Compound & System & Functional & Remark & Reaction energy (each species adsorbed separately) [eV] \\
\hline
reaction Mo(N(CH3)2)2* + O* → Mo(CH3NCH2)(N(CH3)2)* + OH* on Mo(321) & - & RPBE//rev-vdW-DF2 & this method puts whole depositions too far uphill & -0.24 \\
the reaction Me-amd* + N2H4* → HMe-amd* + NH2NH* on Ru(0001) & HMe-amd: N,N'-dimethylacetamidine, Me-amd: N,N'-dimethylacetamidinate & rev-vdW-DF2 & not checked against measurements & -0.39 \\